First-principles data

When an additional rhodium atom in the amorphous ZrSiO₄ matrix (charge 0 e, most stable site in each amorphous cell, cell-averaged) is calculated with DFT (r2SCAN) (remark: this method missed its lab check; a learned potential made the glass), the distance between Rh and the closest atom is 2.07 Å.
When Au incorporated on the Si sublattice in β-SiC (3C polytype, charge 0, spin 3/2, about Td symmetry, nucleus: Si with 4 C at 1.89 Å, 5.34 Å from the atom with the most spin, mean of 12 alike) is calculated with PBEsol on HSE06 geometries, the Voronoi atomic spin population ρ is 0.001 electrons.
When an additional indium atom in the amorphous CaMgSi₂O₆ matrix (charge state +2, EF at midgap, averaged over the lowest-energy site of each cell) is calculated with DD-PBE0 on r2SCAN geometries (remark: not checked against measurements; a learned potential made the glass), the solution energy relative to a free In atom is -1.56 eV.
When a Zn atom (neighbours O at 1.91, 1.93 and 2.00 Å; nearest metal Zn at 2.78 Å; 2.27 Å from the defect) at an O vacancy holding one H (charge 0; as H on metal; the missing O was bonded to 1 In and 2 Zn; nearest metals Zn at 1.6 Å, In at 2.1 Å, Zn at 2.3 Å, In at 2.9 Å and Zn at 3.4 Å) in a-In-Zn-O (cation ratio In:Zn = 1:1) is calculated with LAK on r2SCAN geometries (remark: not checked against measurements; a learned potential made the glass; the isotropic part lacks core polarization; this form is never the stable one in HSE06), the a_iso(⁶⁷Zn) is 100 MHz, the ⁶⁷Zn hyperfine coupling Axx (smallest-magnitude principal value) is 90.0 MHz, the principal value of A(⁶⁷Zn) with the second-largest magnitude is 94.0 MHz and the largest-magnitude principal value of the ⁶⁷Zn hyperfine tensor is 117 MHz.
When a shorted capacitor of polar (Pca21) Hf0.5Zr0.5O2 (001) between Ta-ended TaN(111) electrodes (8 cation planes thick, ordered alloy, rock-salt TaN strained to fit the film, abrupt single-domain model, polarization counted from cubic fluorite, with 1 O removed for each outermost cation at its top interface, polarized toward the top interface) is calculated with PBEsol on r2SCAN+rVV10 geometries (remark: not checked against measurements; an electrode reconstructed), the electric field across the film thickness (negative when opposing the polarisation) is -1.9 MV/cm.
When off-center C_Ni paired with off-center O_Ni in nickel silicide (NiSi) [#62] (MnP-type structure, 96-site supercell, pair separation 3.21 Å, ideal site separation 3.34 Å, 1 shared host neighbour(s), C coordinated by 4 Si and 1 Ni, O coordinated by 3 Si) is calculated with DFT (r2SCAN) (remark: not checked against measurements; may include binding to the vacancies beside the guests; the interaction reaches far, so further shells and periodic images may matter), the Eb (positive if bound) is -0.224 eV.
We ran r2SCAN+rVV10 on C_1 on Rh(110) (remark: this method missed its lab check on barriers; the slab's magnetism may be an artefact) and found that its minimum activation energy for surface diffusion by hopping is 0.827 eV and its ΔE_hop, second easiest direction is 0.879 eV.
When a complex of a B vacancy defect and C incorporated on the B sublattice in hexagonal BN (at the measured lattice, charge 0, spin 1, about Cs symmetry, nucleus: B with 3 N at 1.40 to 1.45 Å, 1.4 Å from the atom with the most spin) is calculated with hybrid DFT (HSE06) (remark: not fully relaxed), the ¹¹B quadrupolar coupling constant CQ is 3.50 MHz, the η is 0.17, the Voronoi atomic spin population ρ is 0.007 electrons, the local s-channel spin population (PAW-sphere projection) is -0.001 electrons and the local p-channel spin population (PAW-sphere projection) is -0.002 electrons.
We ran optB86b-vdW on r2SCAN geometries on Cd solute in titanium carbide (TiC) [#225] (rich limits from the elemental reference phases or the onset of spontaneous vacancy formation, neglecting secondary compound phases) (remark: the same calculation in r2SCAN missed its lab check; this route is in doubt) and found that its Q (V_Ti mechanism, equilibrium, Ti-rich, from the most stable site) is 9.29 eV and its C-rich equilibrium activation enthalpy of diffusion via V_Ti, with its most stable site as the zero of energy is 6.70 eV.
When an Ir interstitial in monoclinic HfO₂ (charge 0, spin 1/2, about C1 symmetry, nucleus: O with 3 Hf at 2.05 to 2.18 Å and 1 Ir at 2.47 Å, 2.47 Å from the atom with the most spin) is calculated with DD-PBE0 on HSE06 geometries (remark: this charge is never the stable one), the isotropic ¹⁷O hyperfine constant A_iso is -70.1 MHz, the ¹⁷O dipolar hyperfine coupling T (A∥ = a_iso + 2T) is -22.2 MHz and the Voronoi atomic spin population ρ is 0.148 electrons.
When K on Ru's site in Ru2Al3 [I4/mmm] (rich limits set by the pure elements or spontaneous vacancies, ignoring other compounds) is calculated with PBEsol on r2SCAN geometries (remark: not checked against measurements; may not be converged with the cell's size), the solution energy of K under Ru-rich conditions, relative to bulk K is 6.37 eV and the solution energy of K under Al-rich conditions, relative to bulk K is 4.70 eV.
When the reaction SnCl4(g) → SnCl3* + Cl* (dissociative adsorption) at the two atoms of one dimer (bare Ge and bare Ge) on otherwise H-terminated Ge(001)-(2×1) (cell cross-section 2.56 nm² parallel to the surface) is calculated with r2SCAN+rVV10 (remark: this method missed its lab check on barriers; no saddle was found), the reaction barrier referenced to the starting point of the path is 0.00 eV.